According to DFT (r2SCAN), Co₂BaGe₂ (Fddd) has a nearest neighbours (Co–Ge) of 2.34 Å and a nearest neighbours (Ba–Ge) of 3.39 Å.